Calculated properties

| crystal | symmetry | system | functional | remark | result |
|---|---|---|---|---|---|
| reaction vtms* → Si(CH3)2(CHCH2)* + CH3* on Al/Cu-terminated θ-CuAl2(101) | - | vtms: vinyltrimethylsilane, SiC5H12 | harmonic transition-state theory on r2SCAN+rVV10//rev-vdW-DF2 | the same calculation in rev-vdW-DF2 missed its lab check on barriers | 200 °C forward rate constant, log10(k/s⁻¹) -0.4; 300 °C forward rate constant, log10(k/s⁻¹) 2.0; 400 °C forward rate constant, log10(k/s⁻¹) 3.7; lg(k_rev/s⁻¹) at 300 °C, site-normalised, unit coverages 1.9; log10 of the reactive sticking coefficient at 300 °C -7.3 |
| bare Co(0001) surface | - | C atom (in CH3Al; bonded to 3 H and Al) of reacted AlMeCl2 (split into CH3Al (on Co) and 2 × Cl (on Co)), areal coverage of 1.19 per square nanometer | r2SCAN ΔSCF on r2SCAN+rVV10 geometries | its lab check passed, but had no case like this; other products may be lower; the hole is probably overscreened in this small cell | C 1s core-level binding energy relative to E_F (calibrated against one experimental peak) 283.49 eV |
| AlTi₂C | P6₃/mmc | interstitial F diffusion | RPBE on rescaled r2SCAN geometries | not checked against measurements | migration energy for three-dimensional diffusion excluding zero-point energy 4.95 eV; ZPE-corrected 3D migration barrier (ZPE from r2SCAN) 4.96 eV |
| AlV₂C | P6₃/mmc | MAX phase, uniaxial tension along [10-10], all other stress components relaxed | DFT (PBEsol) | - | true axial stress σ_t under 1% tensile strain 3.14 GPa; true axial stress σ_t under 2.5% tensile strain 7.58 GPa; true axial stress σ_t under 5% tensile strain 14.2 GPa; true axial stress σ_t under 7.5% tensile strain 19.6 GPa; true axial stress σ_t under 10% tensile strain 24.0 GPa; true axial stress σ_t under 12.5% tensile strain 27.2 GPa |
| gaseous NiO | - | name: nickel monoxide | binary-encounter-Bethe (BEB) theory on Hartree-Fock orbitals with an ωB97M-V threshold | not checked against measurements; its ionization threshold is unsure | peak total electron-impact ionisation cross-section 5.43 Å²; electron energy at which the ionization cross section peaks 86 eV |
| bare Ag(111) surface | - | N atom (in H3N2; bonded to H and N, and to 2 Ag of the surface) of the adsorbed product of the step N2H4 → NHNH2* + H* (N2H4 dissociates at a bond to H), areal coverage of 0.87 per square nanometer | RPBE ΔSCF on r2SCAN+rVV10 geometries | not checked against measurements; the product may have lower forms | N 1s binding energy shift with respect to N bound to 2 H and another N in gaseous N₂H₄ (adsorbate-free surface's work function added) -3.71 eV |
| the product complex of the gas-phase ligand exchange SiH(N(CH3)2)3 + Zn(C2H5)2 → Si(CH2CH3)(N(CH3)2)3 + ZnH(C2H5) | - | singlet | ωB97M-V//ωB97X-D3(BJ) | not checked against measurements | ΔH_298 with respect to the isolated reactants -83.4 kJ mol⁻¹ |
| 4H-SiC | - | Rhᵢ defect, 4H polytype, charge 0, spin 1/2, about C1 symmetry, nucleus: Si with 4 C at 1.78 to 1.89 Å, 5.3 Å from the atom with the most spin | DD-PBE0 on HSE06 geometries | - | site spin magnetisation (Voronoi-cell integration) 0.011 electrons |
| the gas-phase protolysis RuO(OH)F3 + H2O → RuO(OH)2F2 + HF | - | - | transition-state theory with Eckart tunneling on ωB97M-V//ωB97X-D3(BJ) | this method missed its lab check on rates | log₁₀[k_∞(100 °C)/(cm³ molec⁻¹ s⁻¹)] -16.1; log₁₀[k_∞(200 °C)/(cm³ molec⁻¹ s⁻¹)] -15.7; log₁₀[k_∞(300 °C)/(cm³ molec⁻¹ s⁻¹)] -15.4; log₁₀[k_∞(400 °C)/(cm³ molec⁻¹ s⁻¹)] -15.2 |
| amorphous InGaZnO4 of low density (5.53 g/cm³) | - | In atom (with a share of the trapped electrons; neighbours O at 2.17, 2.22 and 2.22 Å; nearest metal Zn at 3.07 Å; 1.48 Å from the defect) at an O vacancy with one H 2.6 Å away (charge -1; as H on metal; the missing O was bonded to 2 In and 1 Zn; the metals nearest to the vacant site are In at 1.5 Å, In at 1.9 Å, Zn at 3.3 Å, Zn at 3.4 Å and Zn at 3.5 Å) | LAK on r2SCAN geometries | such values missed their lab check, which had only other elements; a learned potential made the glass; the structure isn't a minimum in HSE06; metals trap two of the electrons, and in HSE06 such forms are almost never as stable as charge +1 | ¹¹⁵In nuclear quadrupole coupling constant (C_Q) -337 MHz; EFG tensor asymmetry 0.18 |
| gas-phase dissociative ionization e⁻ + PtMe3(NH2) → PtMe3⁺ + NH2 + 2 e⁻ | - | - | r2SCAN-D4//ωB97X-D3(BJ) | not checked against measurements | thermochemical onset at 0 K 8.97 eV |
| am-In₂O₃ | - | O atom (bonded to 4 In; to 3 In without the defect; 3.95 Å from the defect) at interstitial H (charge -1; as a hydroxyl; nearest metals In at 2.5 Å, In at 2.6 Å, In at 2.6 Å, In at 2.7 Å and In at 3.0 Å) | LAK on r2SCAN geometries | such values missed their lab check; a learned potential made the glass; it may ionize in a larger cell; metals trap two of the electrons, and in HSE06 such forms are almost never as stable as charge +1; includes a lasting rearrangement of the glass | ¹⁷O quadrupolar coupling constant C_Q -3.14 MHz |